Formula & Space group & System & Functional & Remark & Result \\
\hline
tetragonal germanium(IV) oxide & - & nearest-neighbor N_{O}–Si_{Ge} pair, charge 0, spin 1/2, about C2v symmetry, nucleus: O with 3 Ge at 1.89 to 1.90 Å, 2.51 Å from the atom with the most spin & DD-PBE0 on HSE06 geometries & - & isotropic part of the ¹⁷O hyperfine tensor 5.50 MHz; anisotropic ¹⁷O hyperfine coupling constant b (A∥ = a + 2b) -1.12 MHz; ¹⁷O NQCC 7.69 MHz; spin density integrated over the atom's Voronoi cell 0.000 electrons \\
polar orthorhombic hafnium(IV) oxide & Pca2_1 & nearest-neighbor C_{O}–Sc_{Hf} pair, charge 0, spin 1/2, on the O site with 3 Hf at a mean 2.10 Å, about C1 symmetry, nucleus: O with 1 C at 1.42 Å, 1 Sc at 2.06 Å and 1 Hf at 2.14 Å, 1.42 Å from the atom with the most spin & r2SCAN on HSE06 geometries & this charge is never the stable one; the electron may be partly the host's own; in a test radical the isotropic part was over 25% off the all-electron value & isotropic part of the ¹⁷O hyperfine tensor -24.0 MHz; anisotropic ¹⁷O hyperfine coupling constant b (A∥ = a + 2b) -18.9 MHz \\
bixbyite yttrium sesquioxide & - & nearest-neighbor Zr_{Y}–V_{Y} pair, charge -1, spin 1/2, on the Y site with 6 O at a mean 2.28 Å and the Y site with 6 O at a mean 2.28 Å, about C1 symmetry, nucleus: O with 3 Y at 2.15 to 2.20 Å, 3.19 Å from the atom with the most spin & r2SCAN on HSE06 geometries & this charge is never the stable one; in a test radical the isotropic part was over 25% off the all-electron value & isotropic part of the ¹⁷O hyperfine tensor -6.07 MHz; anisotropic ¹⁷O hyperfine coupling constant b (A∥ = a + 2b) -6.93 MHz \\
α-Al2O3 & R-3c & C on O's site next to Ga on Al's site, charge +1, spin 1/2, about C1 symmetry, nucleus: O with 3 Al at 1.81 to 1.98 Å and 1 Ga at 2.08 Å, 2.56 Å from the atom with the most spin & HSE06 hybrid DFT & this charge is never the stable one & isotropic part of the ¹⁷O hyperfine tensor -19.6 MHz; anisotropic ¹⁷O hyperfine coupling constant b (A∥ = a + 2b) -10.4 MHz; ¹⁷O NQCC 2.56 MHz; ηQ 0.27; spin density integrated over the atom's Voronoi cell 0.059 electrons; l = 0 projected spin population in the atom's PAW sphere 0.003 electrons \\
zircon (ZrSiO4) & - & nearest-neighbor Al_{Si}–V_{O} pair, charge 0, spin 1/2, about Cs symmetry, nucleus: O with 1 Al at 1.72 Å and 2 Zr at 2.05 to 2.22 Å, 1.72 Å from the atom with the most spin, mean of 2 alike & HSE06 hybrid DFT & - & isotropic part of the ¹⁷O hyperfine tensor -13.7 MHz; anisotropic ¹⁷O hyperfine coupling constant b (A∥ = a + 2b) -3.53 MHz; ¹⁷O NQCC 1.56 MHz; ηQ 0.14; spin density integrated over the atom's Voronoi cell 0.022 electrons; l = 0 projected spin population in the atom's PAW sphere 0.002 electrons \\
monoclinic ZrO2 & P21/c & Pt on Zr's site, charge +1, spin 1/2, about C1 symmetry, nucleus: O with 1 Pt at 2.00 Å and 3 Zr at 2.18 to 2.34 Å, 3.93 Å from the atom with the most spin & PBEsol on HSE06 geometries & - & isotropic part of the ¹⁷O hyperfine tensor 0.56 MHz; anisotropic ¹⁷O hyperfine coupling constant b (A∥ = a + 2b) -6.92 MHz; ¹⁷O NQCC -5.43 MHz; spin density integrated over the atom's Voronoi cell 0.038 electrons \\
rock-salt magnesium monoxide & - & nearest-neighbor N_{O}–Na_{Mg} pair, charge 0, spin 1, about C2v symmetry, nucleus: O with 6 Mg at 2.09 to 2.15 Å, 2.92 Å from the atom with the most spin, mean of 2 alike & PBEsol on HSE06 geometries & - & isotropic part of the ¹⁷O hyperfine tensor -2.60 MHz; anisotropic ¹⁷O hyperfine coupling constant b (A∥ = a + 2b) -5.59 MHz; ¹⁷O NQCC -1.18 MHz; spin density integrated over the atom's Voronoi cell 0.067 electrons \\
β-gallium sesquioxide & C2/m & nearest-neighbor Fe_{Ga}–Mg_{Ga} pair, charge -1, spin 5/2, on the Ga site with 6 O at a mean 2.00 Å and the Ga site with 6 O at a mean 2.00 Å, about C1 symmetry, nucleus: O with 1 Ga at 1.81 Å, 1 Fe at 1.89 Å and 1 Mg at 2.04 Å, 1.89 Å from the atom with the most spin & r2SCAN on HSE06 geometries & in a test radical the isotropic part was over 25% off the all-electron value & isotropic part of the ¹⁷O hyperfine tensor -17.1 MHz; anisotropic ¹⁷O hyperfine coupling constant b (A∥ = a + 2b) -2.22 MHz \\
HfZrO4 & Pc & Co on Hf's site, polar orthorhombic phase, Hf and Zr in alternate (001) planes, charge 0, spin 5/2, about C1 symmetry, nucleus: O with 1 Co at 2.09 Å, 1 Hf at 2.10 Å and 2 Zr at 2.12 to 2.23 Å, 2.09 Å from the atom with the most spin & r2SCAN on HSE06 geometries & a lower, rearranged state exists; in a test radical the isotropic part was over 25% off the all-electron value & isotropic part of the ¹⁷O hyperfine tensor -10.8 MHz; anisotropic ¹⁷O hyperfine coupling constant b (A∥ = a + 2b) -4.21 MHz \\